Calculated properties

Within HSE06 hybrid DFT, Mg2TeSe (P4/mmm) (remark: doubtful: it includes the strain energy of another functional's geometry) is found to have a mixing energy relative to MgSe and MgTe in the Fm$\bar{3}$m structure of 55.56 meV per atom.

Within r2SCAN-L, Mg$_4$TeSe$_3$ (Pm$\bar{3}$m, cubic) is found to have a mixing energy relative to MgSe and MgTe in the Fm$\bar{3}$m structure of 43.50 meV per atom.